Calculated properties

Calculations on non-polar orthorhombic (Pbcn) HfO2 with C on 1.56% of the anion sites and compensating vacancies on 1.56% of the O sites (stress-free, Hf32CO62 cell) with r²SCAN (remark: not checked against measurements) yield a ΔE vs. Pca2_1 of 49.2 meV per formula unit.
Calculations on the reaction AlH3(N(CH3)3)* → AlH3* + N(CH3)3* on Mo(110) precovered with 2.3 (Cp) per nm² (1.75 nm² cell) with rev-vdW-DF2 (remark: this method missed its lab check on clean surfaces' barriers) yield a transition-state energy referenced to the vapor-phase reactant of -2.29 eV.
Calculations on a gold–antimony defect pair (Au$_{\mathrm{Si}}$–Sb$_{\mathrm{Si}}$) in Si (charge +1, spin 1/2, about Cs symmetry, nucleus: Si with 4 Si at 2.35 to 2.37 Å, 7.81 Å from the atom with the most spin, mean of 2 alike) with r2SCAN on HSE06 geometries (remark: the ground state is unsure) yield a net spin within the atom's Voronoi cell of 0.017 electrons.
With r²SCAN, we obtain for W$_5$Si$_3$ (space group I4/mcm) (W5Si3-type structure, in tension along [001], other stresses relaxed) (remark: past the first instability in r2SCAN) a lateral strain in the [100] direction at 7.5% elongation of -1.7 %, a lateral strain in the [100] direction at 10% elongation of -2.2 %, a lateral strain in the [100] direction at 12.5% elongation of -2.7 %, a lateral strain in the [100] direction at 15% elongation of -3.2 %, a lateral strain in the [100] direction at 17.5% elongation of -3.6 % and a lateral strain in the [100] direction at 20% elongation of -4.0 %.
With r2SCAN+rVV10, we obtain for Sc-Mo co-doped m-HfO$_2$ (P21/c), 6.25 cat% Sc and 3.12 cat% Mo (stress-free, one quasi-random Hf29Sc2MoO64 cell) an average clamped static dielectric constant of 18.1, a lowest principal static dielectric constant at constant strain of 14.5, an intermediate principal static dielectric constant at constant strain of 18.9 and a largest principal static ε$_r$ at constant strain of 20.8.
Calculations on the ligand redistribution InH(CH$_3$)$_2$(g) + SiH$_4$(g) → InH$_2$(CH$_3$)(g) + SiH$_3$CH$_3$(g) with r2SCAN-D4//ωB97X-D3(BJ) (remark: not checked against measurements) yield a Δ‡H at 298 K (singlet PES, referenced to separated reactants) of 110.4 kJ/mol.
With HSE, we obtain for Al on Si's site near the interface of pseudomorphic Si0.75Ge0.25 on Si(001) (2.1 Å into the Si0.75Ge0.25 from interface 1, at a site bonded to 4 Si) (remark: one site in one model) a net spin magnetic moment in charge state -1 of 0.00 μ_B, a closest-neighbor bond length of the Al atom, to Si, charge state -1 of 2.413 Å and an intrinsic atomic orbital (IAO) partial charge of Al in charge state -1 of -0.01 e.
With LDA, we obtain for magnesium and germanium co-doped GaN, hexagonal BN-like polymorph with planarity enforced, 8.33% and 8.33% of cation sites respectively (stress-free, one quasi-random Ga40Mg4Ge4N48 cell) (remark: the same calculation in HSE06 missed its lab check) a calculated E$_g$ (counting any defect levels) of 1.4 eV.
With r2SCAN ΔSCF on r2SCAN+rVV10 geometries, we obtain for a C atom (bonded to O and Co; C-O 1.17 Å, C-Co 1.74 Å; one of 2 alike) of intact adsorbed dicobalt hexacarbonyl tert-butylacetylene on bare alpha-Al$_2$O$_3$ (0001) (coverage 0.73 per nm²) (remark: its lab check passed, but had no case like this; a bond of the surface opens; less sure, as electrons probably drifted into a level that the hole pulls down) a binding energy E$_b$ of the carbon 1s level with respect to the vacuum level of the surface without adsorbates (calibrated to one measured line) of 293.18 eV.
Calculations on a surface Pt atom (bonded to 9 Pt, and to F of the adsorbate; 0.1 Å above the adsorbate-free surface's top heavy atom; one of 2 alike) beside reacted NF3 (split into FN (on Pt) and 2 × F (on Pt)) on pristine Pt(111) (coverage 0.94 per nm²) with r2SCAN ΔSCF on r2SCAN+rVV10 geometries (remark: its lab check passed, but had no case like this; other products may be lower) yield a Pt 4f7/2 binding energy (referenced to the Fermi level, calibrated to one measured line) of 71.50 eV, a XPS chemical shift of Pt 4f7/2 from the substrate component of 0.44 eV, a Pt 4f7/2 CLS in the initial-state approximation, relative to the substrate peak of 0.37 eV and a final-state term of ΔE$_B$(Pt 4f7/2) relative to the substrate peak of 0.07 eV.
Calculations on a shorted capacitor of wurtzite Al0.67Sc0.33N (0001) on Al(111) and under Ru(0001) (8 cation planes thick, ordered alloy with zigzag chains of the rarer cation, fcc Al and hcp Ru strained to fit the film, abrupt single-domain model, at the top electrode) with r2SCAN+rVV10 (remark: this method missed its lab check; an electrode reconstructed; includes any change in the interface's bonding) yield an n-type Schottky barrier for P away from the electrode relative to P toward it of -0.51 eV and an effective interfacial screening length of -0.021 Å.
Calculations on a single H substituting for one O in amorphous In–Si oxide of composition In:Si = 14:1 with HISS (remark: a learned potential made the glass; not checked against measurements; some of its traps are shallow in r2SCAN, and may ionise in a larger cell; leaves out sites that trap nothing; at some sites another trap is over 1 eV lower) yield a σ of ε(+1/-1) over sites of 0.41 eV and a σ of ε(+1/-1) over sites, after any downhill hop at each charge of 0.46 eV.
With r2SCAN-D4//ωB97X-D3(BJ), we obtain for the gas-phase ligand exchange IrF6 + In(CH3)3 → Ir(CH3)F5 + In(CH3)2F (remark: not checked against measurements; strong spin-orbit coupling is left out) a heat of reaction ΔH at 298 K of -109.6 kJ/mol.
Calculations on the silicon nitride wet-etch step in which aqueous HF with H$_3$PO$_4$ breaks the Si-N bond of the model cluster Si(NH$_2$)$_3$-N(SiH$_3$)$_2$ (3 further explicit waters, etchant at 1 mol/L, its parts already together, associative path) with ωB97M-V/SMD//B3LYP-D4 (remark: this method missed its lab check; probably overstates the barrier, as another protonated group would leave first; rough, as its top isn't a saddle; ωB97M-V's Si-N barriers are far below those from measured etch rates) yield a ΔG‡ component at 25 °C from the electronic energy in vacuum of 219.4 kJ/mol, a continuum solvation contribution to the Gibbs energy of activation at 25 °C of -100.1 kJ/mol, a ZPE part of the Gibbs barrier (25 °C) of -1.5 kJ/mol, a thermal enthalpy part of the Gibbs energy barrier at 25 °C of -2.7 kJ/mol and a −TΔS‡ at 25 °C of 4.6 kJ/mol.
Calculations on the reaction O-InEt2* + NH3 → O-InEt(NH2)* + C2H6 (co-reactant's ligand exchange; following O-H* + InEt3 → O-InEt2* + C2H6; the grafted In is bonded to one O and one OH of the surface) on OH-terminated α-cristobalite SiO$_2$(101) with 4.9 OH nm⁻² as single silanols (1.63 nm² cell) with r2SCAN+rVV10 yield a lower limit of the transition-state imaginary vibrational frequency of 1186 cm⁻¹.
With r²SCAN, we obtain for an O atom (bonded to 4 In; 3.02 Å from the defect) at interstitial H (charge -1; as a hydroxyl; nearest metals Zn at 2.5 Å, Zn at 2.6 Å, Zn at 2.6 Å, Ga at 2.7 Å and In at 2.7 Å) in amorphous In-Ga-Zn oxide (In:Ga:Zn = 2:1:3) (remark: such values missed their lab check; a learned potential made the glass; it may ionize in a larger cell; metals trap two of the electrons, and in HSE06 such forms are almost never as stable as charge +1; the sign means little, as η is near 1) a ¹⁷O quadrupole coupling C_Q (eQV_zz/h) of -1.82 MHz and an EFG tensor asymmetry of 0.99.